* monoclinic hafnia (space group P21/c, #14), nickel substituting for hafnium (Ni_Hf), M_tot = 1 μ_B at q = +1, M_tot = 2 μ_B at q = 0: HISS (remark: the same atoms are lower as another defect; the spin is unsure; the host also self-traps holes; such barriers missed their lab check, and real ones can be far lower) classical capture barrier from the configuration-coordinate curves (hole capture at charge 0) 0.04 eV, Marcus capture barrier (hole capture at charge 0) 0.04 eV